{"compound": "low-density amorphous InGaZnO₄ (4.75 g/cm³)", "system": "O atom (bonded to 2 In and 1 Ga; 2.67 Å from the defect) at interstitial H (charge -1; as H on metal; nearest metals In at 1.9 Å, In at 1.9 Å, Ga at 3.2 Å, Ga at 3.2 Å and Zn at 3.3 Å)", "method": "r²SCAN", "remark": "not checked against measurements; a learned potential made the glass; usually not the lowest form at this charge; includes a lasting rearrangement of the glass; without the cell's charged background, about 0.2 eV higher per unit of positive charge; with the core hole its sign may differ", "initial-state O 1s core-level binding energy shift relative to the O average in the defect-free film [eV]": -0.21, "initial-state oxygen 1s core-electron binding energy minus that of the same atom without the defect [eV]": -0.02}